crystal, case, theory, remark, highest harmonic wavenumber of H [cm-1], Bader charge of H [e]
"V_O filled by one H in amorphous In-W-O, In:W = 5:1", "q = -1, H–In = 1.90 Å, H–W = 1.96 Å, nearest O at 2.46 Å from H", r2SCAN meta-GGA, a learned potential made the glass; this method's wavenumbers just missed their lab check, 1396, -0.48
hydrogen interstitial (H_i) in amorphous In-Ti oxide with In:Ti = 5:1, "q = -1, H–In = 1.84 and 1.88 Å, nearest O at 2.60 Å from H", r2SCAN meta-GGA, a learned potential made the glass; this method's wavenumbers just missed their lab check, 1779, -0.45
"V_O filled by one H in amorphous In-Mg-O, In:Mg = 5:1", "q = +1, H–In = 1.78 Å, H–Mg = 2.15 Å, nearest O at 2.71 Å from H", r2SCAN meta-GGA, a learned potential made the glass; this method's wavenumbers just missed their lab check, 1613, -0.48
interstitial H in amorphous In2O3 (in cells of 150 atoms), "charge -1, with H bonded to In at 1.80 Å, In at 2.20 Å, and 2.61 Å from the nearest O", r2SCAN meta-GGA, a learned potential made the glass; this method's wavenumbers just missed their lab check, 1488, -0.42
V_OH defect (one H inside an O vacancy) in a-In-W-Zn-O with In:W:Zn = 3:1:2, "q = -1, H–Zn = 1.81 Å, H–In = 1.83 Å, nearest O at 2.78 Å from H", r2SCAN meta-GGA, a learned potential made the glass; this method's wavenumbers just missed their lab check, 1485, -0.41
an O vacancy holding one H in amorphous In-Sc oxide (In:Sc = 5:1), "charge +1, with H bonded to In at 2.02 Å, In at 2.18 Å, In at 2.27 Å, and 2.51 Å from the nearest O", r2SCAN meta-GGA, a learned potential made the glass; this method's wavenumbers just missed their lab check, 1165, -0.53